{"compound": "a-Hf2Si2O5N2", "system": "reaction Si-N + H2 → Si-H + H-N of one molecule with one Si-N bond, at one 1.68 Å bond picked for a low transition state, with the attacked Si bonded to 2 O and 2 N, and the leaving N to 2 Si and 1 Hf at angles of 121° and 128° to the bond", "method": "PBE0-D3(BJ) on r2SCAN+rVV10 geometries", "remark": "barely checked against measurements; a learned potential made the glass; other bonds change too; probably about 0.2 eV too low, to judge by coupled cluster on molecules; the search is unsure in glasses with a metal; includes the molecule's move from another atom, where it may react more easily; the attacked bond doesn't fully break", "ΔE‡ relative to the molecule's lowest minimum beside the bond [eV]": 1.16}
{"compound": "m-ZrO2", "system": "complex formed by a substitutional Mg impurity at the Zr site and a substitutional Si impurity at the Zr site (Mg_Zr–Si_Zr), charge -1, spin 1/2, about C1 symmetry, nucleus: O with 3 Zr at 2.09 to 2.17 Å, 2.71 Å from the atom with the most spin", "method": "HSE06", "remark": "this charge is never the stable one", "smallest-magnitude principal value of the ¹⁷O hyperfine tensor [MHz]": -1.26, "intermediate-magnitude principal value of the ¹⁷O hyperfine tensor [MHz]": -1.59, "largest-magnitude principal value of the ¹⁷O hyperfine tensor [MHz]": -20.4, "core spin-polarisation contribution to A_iso(¹⁷O) [MHz]": 5.18}
{"compound": "ordered Hf0.5Zr0.5O2", "space_group": "No. 7", "system": "complex formed by a substitutional C impurity at the O site and a substitutional Sc impurity at the Hf site (C_O–Sc_Hf), polar orthorhombic phase, Hf and Zr in alternate (001) planes, charge +2, spin 1/2, on the O site with 1 Hf and 2 Zr at a mean 2.11 Å, about C1 symmetry, nucleus: Sc with 6 O at 2.04 to 2.17 Å and 1 C at 2.26 Å, part of the defect, 2.26 Å from the atom with the most spin", "method": "HSE06", "remark": "not checked against measurements", "CQ(⁴⁵Sc) [MHz]": 20.6, "quadrupolar asymmetry parameter ηQ": 0.20}
{"compound": "HCOOH* dissociating to COOH* + H* on Ir(111) at 2.5 Me-amd/nm²", "system": "1.61 nm² cell, Me-amd: N,N'-dimethylacetamidinate", "method": "r2SCAN+rVV10//rev-vdW-DF2", "remark": "the same calculation in rev-vdW-DF2 missed its lab check on clean surfaces' barriers; any barrier to entering the layer is left out", "energy of the activated complex relative to the reactant in the gas phase [eV]": -0.33}
{"compound": "zinc-blende GaAs", "space_group": "F-43m", "system": "Zr on Ga's site, in its lowest form at each charge", "method": "r2SCAN", "donor level (0/+1) above Ev [eV]": 0.87, "pressure derivative of the (+1/0) level position above the valence-band maximum [meV/GPa]": -6, "d[EC − ε(+1/0)]/dP [meV/GPa]": 116}
{"compound": "reaction of the F⁻ anion with TaO(OH)2–OTaO(OH)2 (model compound for Ta2O5) that cleaves the Ta–O linkage in water", "system": "1 M etchant, 6 more waters treated explicitly, bond from the metal to the incoming group forms first", "method": "PBE0-D3(BJ)/SMD//B3LYP-D4", "remark": "this method missed its lab check; the change with temperature is unreliable; the metal has fewer neighbors than in many solids, so may react far more easily than its film; the metal may hold too few waters; ωB97M-V's barriers on metals are below measured ones; forms with a further bridge, which can be much lower, were left out", "decadic logarithm of the Eyring–Polanyi rate per bond in s⁻¹ at 80 °C with etchant at 1 mol dm⁻³": 6.2}
{"compound": "non-crystalline In-Ga oxide of metal composition In:Ga = 3:1", "system": "O atom (bonded to 3 In at 2.02 to 2.14 Å), defect-free quenched configuration #5", "method": "HSE06 on r2SCAN geometries", "remark": "such values missed their lab check; a learned potential made the glass", "electric quadrupole coupling constant C_Q of the O-17 nucleus [MHz]": 4.89}
{"compound": "surface reaction Mo((CH3)3CN)2Cl2(a) → Mo(CH3C(CH2)(CH3)N)((CH3)3CN)Cl2(a) + H(a) on Mo(110) with a preadsorbed Al density of 14.3 nm⁻²", "system": "supercell area of 1.75 nm²", "method": "rev-vdW-DF2", "carbon-hydrogen distance in the activated complex (bond being broken) [Å]": 1.51, "magnitude of the imaginary vibrational wavenumber at the saddle point, slab kept rigid [cm⁻¹]": 1322, "net atomic Bader charges summed over the adsorbate in the transition state [e]": -3.68, "ΔE_ZPE‡ for the forward reaction [eV]": -0.20}